Calculated properties

* SrCaCu2O4 in I4/mmm: r2SCAN+U energy of formation -2.00 eV per atom
* Ni₅RuZn₆ in Cmmm, orthorhombic: r2SCAN energy of formation -0.21 eV per atom
* TiV3C2P2 in P3m1: r2SCAN energy of formation -0.88 eV per atom
* K2LiTiP2 in Ibam: r2SCAN energy of formation -0.84 eV per atom
* Ba2Cu3O2Se2 in I4/mmm: r2SCAN energy of formation -1.45 eV per atom
* La₆IrBr₁₁ in C2/m, monoclinic: r2SCAN+rVV10 energy of formation -2.05 eV per atom
* Hf₂TaGe₆ in C222, orthorhombic: r2SCAN energy of formation -0.35 eV per atom
* CsTl₂In₃Br₆ in C2/m, monoclinic: r2SCAN+rVV10 energy of formation -1.00 eV per atom
* ordered NpBr₁.₅Cl₁.₅ in P6̄, hexagonal: r2SCAN+rVV10 energy of formation -2.24 eV per atom
* YSc₂HfAs₄ in P2/m, monoclinic: r2SCAN energy of formation -1.53 eV per atom
* Y6In2Al in P-62m: r2SCAN energy of formation -0.44 eV per atom
* CoFeP₄O₁₂ in C2/c, monoclinic: r2SCAN+U energy of formation -2.26 eV per atom
* La₂NpTaN₆ in P2₁/c, monoclinic: r2SCAN energy of formation -1.44 eV per atom
* vacancy-ordered double perovskite rubidium hexaiodopalladate: r2SCAN+rVV10 energy of formation -0.88 eV per atom
* Ca₈In₂Bi in C2/m, monoclinic: r2SCAN energy of formation -0.48 eV per atom
* Ca₂Cu₃InGa₄ in P4̄m2, tetragonal: r2SCAN energy of formation -0.35 eV per atom